Computed values

- amorphous InGaZnO4, Zn atom (bonded to 4 O; 3.63 Å from the defect) at an O vacancy holding one H (charge -1; as H on metal; the missing O was bonded to 1 In and 2 Ga; nearest metals Ga at 1.7 Å, Ga at 1.8 Å, In at 2.4 Å, Zn at 2.8 Å and Zn at 3.2 Å): r²SCAN (remark: not checked against measurements; a learned potential made the glass; metals trap two of the electrons, and in HSE06 such forms are almost never as stable as charge +1; without the cell's charged background, about 0.2 eV higher per unit of positive charge; with the core hole its sign may differ) initial-state chemical shift of the Zn 1s binding energy from its mean in the defect-free film 0.03 eV, Zn 1s binding energy shift without final-state effects, relative to the same atom in the absence of the defect -0.05 eV